Simulation summary

## a-In–Ga–Zn–O with cation ratio In:Ga:Zn = 1:2:1, Ga atom (bonded to 4 O; 2.47 Å from the defect) at interstitial H (charge -1; as a hydroxyl; nearest metals Zn at 2.3 Å, Zn at 2.4 Å, Ga at 2.5 Å, In at 2.7 Å and In at 3.0 Å)
r2SCAN meta-GGA results
remark: not checked against measurements; a learned potential made the glass; metals trap two of the electrons, and in HSE06 such forms are almost never as stable as charge +1; without the cell's charged background, about 0.2 eV higher per unit of positive charge; with the core hole its sign may differ
initial-state Ga 1s core-level binding energy shift relative to the Ga average in the defect-free film: -0.30 eV
initial-state gallium 1s core-electron binding energy minus that of the same atom without the defect: 0.13 eV

## low-density amorphous InGaZnO4 (5.53 g/cm³), Ga atom (bonded to 4 O; 3.05 Å from the defect) at interstitial H (charge +1; as a hydroxyl; nearest metals Ga at 2.4 Å, Ga at 2.6 Å, Zn at 2.6 Å, Zn at 2.9 Å and Ga at 3.0 Å)
r2SCAN meta-GGA results
remark: not checked against measurements; a learned potential made the glass; without the cell's charged background, about 0.2 eV higher per unit of positive charge; with the core hole its sign may differ
initial-state Ga 1s core-level binding energy shift relative to the Ga average in the defect-free film: 0.56 eV
initial-state gallium 1s core-electron binding energy minus that of the same atom without the defect: 0.09 eV

## amorphous Ga2O3, Ga atom (bonded to 4 O; to 5 O without the defect; 3.69 Å from the defect) at an O vacancy (charge +2; the missing O was bonded to 3 Ga; nearest metals Ga at 2.4 Å, Ga at 2.4 Å, Ga at 3.0 Å, Ga at 3.2 Å and Ga at 3.5 Å)
r2SCAN meta-GGA results
remark: not checked against measurements; a learned potential made the glass; includes a lasting rearrangement of the glass; without the cell's charged background, about 0.2 eV higher per unit of positive charge; with the core hole its sign may differ
initial-state Ga 1s core-level binding energy shift relative to the Ga average in the defect-free film: 0.17 eV
initial-state gallium 1s core-electron binding energy minus that of the same atom without the defect: 0.08 eV

## a-In–Ga–Zn–O with cation ratio In:Ga:Zn = 1:3:2, Ga atom (with a share of the trapped electrons; neighbours O at 1.82, 1.86 and 1.90 Å; nearest metal In at 2.60 Å; 3.54 Å from the defect) at an O vacancy holding one H (charge -1; as H on metal; the missing O was bonded to 1 In, 1 Ga and 1 Zn; nearest metals Zn at 1.8 Å, In at 2.3 Å, Ga at 2.8 Å, Zn at 3.2 Å and Ga at 3.5 Å)
r2SCAN meta-GGA results
remark: not checked against measurements; a learned potential made the glass; metals trap two of the electrons, and in HSE06 such forms are almost never as stable as charge +1; includes a lasting rearrangement of the glass; without the cell's charged background, about 0.2 eV higher per unit of positive charge; with the core hole its sign may differ
initial-state Ga 1s core-level binding energy shift relative to the Ga average in the defect-free film: 0.00 eV
initial-state gallium 1s core-electron binding energy minus that of the same atom without the defect: 0.29 eV